WC gives CsNaPo (space group No. 129) a median energy of the optical transitions of 3.990 eV.
PBEsol predicts that CsICl6 (space group No. 148) (-4.5% biaxial strain in the (0001) plane, other dimensions held) has a median energy of the optical transitions of 4.304 eV, an energy relative to the unstrained cell of 15.51 meV/atom and a mean in-plane stress, positive in tension of -1.637 GPa.
PBEsol predicts that Ba2CdPBi (space group No. 36) has a median energy of the optical transitions of 2.716 eV.
r2SCAN predicts that La2MoO6 (space group No. 121) (at 12 GPa) has a median energy of the optical transitions of 8.491 eV.
mBJ predicts that Cu2SO3 (space group No. 14) (+1.6% biaxial strain in the (010) plane) has a median energy of the optical transitions of 7.473 eV.
r2SCAN gives Hg3ZnS2Se2 (space group No. 35) a median energy of the optical transitions of 3.258 eV.
HSE06 predicts that CsInBiH (space group P3m1) (-1% biaxial strain in the (0001) plane) has a median energy of the optical transitions of 3.527 eV, an energy relative to the unstrained cell of 1.557 meV/atom and a mean in-plane stress, positive in tension of -0.594 GPa.
PBEsol predicts that Ba2Y2O5 (space group P21/c) (remark: doubtful: the cell's symmetry or starting geometry may have kept it from a lower structure) has a median energy of the optical transitions of 7.738 eV.
HSE06 predicts that tetragonal BIT (at 5 GPa) (remark: doubtful: the result may have an error that comes from the set-up or the analysis) has a median energy of the optical transitions of 7.508 eV.
rev-vdW-DF2 gives Bi3GaS3Te3 (space group No. 6) (+2.4% biaxial strain in the (001) plane, other dimensions held) a median energy of the optical transitions of 2.571 eV, an energy relative to the unstrained cell of 7.950 meV/atom and a mean in-plane stress, positive in tension of 1.764 GPa.
r2SCAN+D3(BJ) predicts that MgSc2SnO6 (space group P-3m1) has a median energy of the optical transitions of 8.451 eV.
mBJ gives Rb2PbCd2Se4 (space group No. 12) a median energy of the optical transitions of 5.237 eV.
AK13 predicts that Rb2Ag2HfSe4 (space group No. 21) has a median energy of the optical transitions of 6.491 eV.
PBEsol predicts that InLuGe2O7 (space group C2/m) (on the lattice of InScGe2O7) has a median energy of the optical transitions of 9.526 eV.
r2SCAN gives CaSn2S3 (space group No. 164) (at 1.5 GPa) a median energy of the optical transitions of 3.649 eV.
r2SCAN gives Zr4Au4AlGa3 (space group No. 215) (+1% uniaxial strain along [001]) a median energy of the optical transitions of 2.667 eV, an energy relative to the unstrained cell of 0.689 meV/atom and a uniaxial stress, positive in tension of 1.084 GPa.
PBEsol predicts that chalcopyrite-type CuPN2 (+2.4% biaxial strain in the (001) plane, other dimensions held) has a median energy of the optical transitions of 6.985 eV, an energy relative to the unstrained cell of 13.78 meV/atom and a mean in-plane stress, positive in tension of 10.17 GPa.
TASK gives Cd2La3YO8 (space group No. 38) a median energy of the optical transitions of 9.091 eV.
r2SCAN+rVV10 gives Pb2Li2STeF2 (space group No. 99) (on the lattice of Ba2Li2STeF2) a median energy of the optical transitions of 4.500 eV.
PBEsol predicts that cubic perovskite potassium niobium oxide (-0.5% uniaxial strain along [001]) has a median energy of the optical transitions of 5.105 eV, an energy relative to the unstrained cell of 0.422 meV/atom and a uniaxial stress, positive in tension of -1.999 GPa.
r2SCAN+rVV10 gives selenium(IV) oxide (space group No. 135) a median energy of the optical transitions of 7.209 eV.
r2SCAN gives SrCuSF (space group No. 129) a median energy of the optical transitions of 6.815 eV.
r2SCAN+D3(BJ) predicts that gold trichloride (space group No. 14) (+1.5% biaxial strain in the (001) plane) has a median energy of the optical transitions of 4.592 eV.
HSE06+BSE gives MgCd3Se2Te2 (space group No. 35) a median energy of the optical transitions of 4.354 eV.